DFT results

compound & system & method & remark & dissociation energy at 0 K [eV] \\
\hline
NO2⁺ + H dissociation pathway of isolated HONO⁺ & parent molecule: nitrous acid & ωB97M-V//ωB97X-D3(BJ) & not checked against measurements & 2.18 \\
gas-phase fragmentation of the ZrCl4(CO)⁻ anion to ZrCl3(CO)⁻ and atomic chlorine & - & ωB97M-V//ωB97X-D3(BJ) & not checked against measurements & 4.15 \\
gas-phase dissociation GeMe3(NH2)⁺ → GeMe2(NH2) + CH3⁺ & - & ωB97M-V//ωB97X-D3(BJ) & not checked against measurements & 4.64 \\
gas-phase dissociation nOctSH⁻ (in loosely held pieces) → CH2CH2CH2CH2CH2CH2SH⁻ (rearranged) + C2H5 & parent molecule: 1-octanethiol & ωB97M-V//ωB97X-D3(BJ) & not checked against measurements; the ion is at best metastable & 0.67 \\
gas-phase dissociation SnH3(NHtBu)⁻ → SnH2(NHtBu)⁻ + H & - & ωB97M-V//ωB97X-D3(BJ) & not checked against measurements; the ion is at best metastable & 0.89 \\
gas-phase fragmentation of the SbH2Cl⁻ anion to SbHCl⁻ and atomic hydrogen & - & ωB97M-V//ωB97X-D3(BJ) & not checked against measurements & 1.98 \\
gas-phase dissociation Si(NEtMe)(OMe)2⁺ → Si(NEtMe)(OMe) + OCH3⁺ (rearranged) & - & ωB97M-V//ωB97X-D3(BJ) & not checked against measurements & 4.31 \\
Br⁻ + MoBr4 dissociation channel of isolated MoBr5⁻ & - & ωB97M-V//ωB97X-D3(BJ) & not checked against measurements & 2.17 \\